r2SCAN gives hexagonal La6InSn2 (P-62m, #189) a length of lattice vector a of 8.758 Å, a c-axis length of 4.601 Å, a mass per unit volume of 6.442 g/cm3, a mean NN distance of 3.325 Å and a smallest interatomic separation of 3.228 Å.